First-principles data

Crystal  Case  Method  Remark  Result
amorphous In-Ga-Zn oxide (In:Ga:Zn = 5:1:6)  In atom (bonded to 5 O; 2.94 Å from the defect) at an O vacancy holding two H (charge +2; as one H on metal and a hydroxyl; the missing O was bonded to 2 In and 1 Ga; nearest metals Ga at 1.8 Å, In at 2.3 Å, In at 2.4 Å, Zn at 3.4 Å and Zn at 3.7 Å)  r2SCAN  not checked against measurements; a learned potential made the glass; without the cell's charged background, about 0.2 eV higher per unit of positive charge; with the core hole its sign may differ  initial-state indium 1s core-electron binding energy minus its mean value in the film without defects 0.00 eV; In 1s binding energy shift in the initial-state approximation, relative to the same atom without the defect -0.17 eV
clean GaAs(110) surface  Al atom (bonded to 3 C, and to As of the surface) of intact adsorbed AlEt3, surface concentration Γ = 0.74 nm⁻²  r2SCAN+rVV10  partly dissociated, with a bond stretched by over 18%  distance from Al to its nearest bonded C neighbour 1.97 Å; longest Al–C bond 2.32 Å; Al(adsorbate)-As(surface) bond distance 2.52 Å; perpendicular height above the outermost heavy atom of the adsorbate-free substrate 2.0 Å
polar orthorhombic (Pca21) ZrO2  (011) film at -1% biaxial strain, uniform polarization reversal through the tetragonal structure  r2SCAN+rVV10  -  transition-state volume per cation 33.69 Å^3; calculated electronic band gap (at the transition state) 4.70 eV
SiF2(ads) → SiF(ads) + F(ads) on the Ir(100) surface  -  harmonic transition-state theory on optB88-vdW//rev-vdW-DF2  the same calculation in rev-vdW-DF2 missed its lab check on barriers  log₁₀ of the forward rate constant kf (s⁻¹) at 200 °C 2.0; log₁₀ of the forward rate constant kf (s⁻¹) at 300 °C 3.8; log₁₀ of the forward rate constant kf (s⁻¹) at 400 °C 5.1; log10 of the reverse rate constant in s⁻¹ at 300 °C, per site at unit coverages 7.5; common logarithm of the reaction probability per molecule striking the surface from the gas at 300 °C 0.0